formula	space group	case	theory	remark	enthalpy of formation [eV atom⁻¹]	measured
magnesium zinc oxide Mg2Zn3O5	Imm2	-	SevenNet-0 (machine-learned potential)	-	-1.94	-
sodium manganese oxide Na3Mn6O13	C2/m	-	PBE+U	-	-1.82	-
cesium nickel cadmium oxide Cs6NiCdO2	P-6m2	-	DFT-PBE	-	-0.37	-
MgSnAs2	Ima2	-	DFT-PBE	-	0.09	-
HfNbCN	R3m	-	DFT-PBEsol	-	-1.27	-
GeSi5C6	P3m1	-	DFT (LDA)	doubtful: it includes the strain energy of another functional's geometry	-0.17	-
WMo4Re12Mn12 intermetallic	I-43m	-	DFT-PBE	-	-0.07	-
magnesium lead sulfide MgPbS2	Pmmn	-	MACE-MPA-0 (machine-learned potential)	-	-0.91	-
Gd2Cr3Co14 intermetallic	R-3m	-	PBE+U	-	-0.01	-
bismuth ruthenium iron oxide BiRuFe2O6	R3	-	AM05	doubtful: it includes the strain energy of another functional's geometry	-1.00	-
cubic Mo4GaSe8	-	-	DFT-PBEsol	-	-0.62	-
lead titanium hafnium oxide PbTi2HfO6	P4/mmm	-	optB88-vdW	doubtful: it includes the strain energy of another functional's geometry	-2.79	-
zirconium niobium nitride ZrNb4N5	Immm	-	DFT-PBEsol	-	-1.37	-
NbTiReWS8	Pmm2	-	DFT-PBE	doubtful: it includes the strain energy of another functional's geometry	-0.89	-
barium oxide BaO	P4/nmm	-	SevenNet-0 (machine-learned potential)	-	-2.41	BaO (NaCl type, Fm-3m): formation enthalpy -553.5 kJ/mol, or -2.868 eV/atom (298 K)
B4PSb3	Amm2	-	PET-OMat-S (machine-learned potential)	-	0.29	-
Al5P3AsSb	R3m	-	DFT-r2SCAN	-	-0.57	-
tin zinc arsenide Sn3Zn3As4	P-42m	-	PET-OMat-S (machine-learned potential)	-	0.11	-
Fe2In intermetallic	Cmmm	-	r2SCAN+rVV10	not the ground state; doubtful: it includes the strain energy of another functional's geometry	0.25	-
GeSn3O4	P4mm	-	DFT-r2SCAN	doubtful: it includes the strain energy of another functional's geometry	-1.26	-
strontium cadmium selenide SrCd3Se4	Pm-3m	-	DFT-PBE	-	-0.81	-
HfNb2N3	P4/mmm	-	WC	doubtful: it includes the strain energy of another functional's geometry	-1.40	-
SnGe2SeTe2	Cm	-	DFT-PBE	-	-0.18	-
SnBi2Se4	-	sheet	DFT-PBEsol	doubtful: it includes the strain energy of another functional's geometry	-0.35	-
calcium gadolinium gallium arsenide Ca2GdGaAs3	Pnma	-	PBE+U	-	-0.98	-
GaAlAsSb	P3m1	-	AM05	-	-0.23	-
PdAuSn8	C222	-	DFT-PBE	-	-0.15	-
La2O3	Pbcn	-	PBE+D3(BJ)	doubtful: it includes the strain energy of another functional's geometry	-3.37	La2O3 (P-3m1): formation enthalpy -1794.1 kJ/mol (298 K)
Sr3Ca3Au2Hg2 intermetallic	Amm2	-	DFT-PBEsol	-	-0.57	-
hafnium titanium carbide Hf4TiC5	Immm	-	DFT-PBEsol	-	-0.94	-
NbPI	P-6m2	-	DFT-PBEsol	doubtful: it includes the strain energy of another functional's geometry	-0.39	-
Cu2BrI	Pmc21	-	DFT-PBE	-	-0.28	-